DFT results

Calculations on TiPd₃Pt₄ in I4/mmm with a calculation of the electrons' pair interaction (RPA screening on LDA's bands, with Morel-Anderson retardation) yield a Coulomb repulsion μ* for phonons of 25 meV of 0.21.
Calculations on Sr₃Ni₄Zn₄ in I4̄3m with a calculation of the electrons' pair interaction (RPA screening on LDA's bands, with Morel-Anderson retardation) yield a Coulomb repulsion μ* for phonons of 25 meV of 0.16.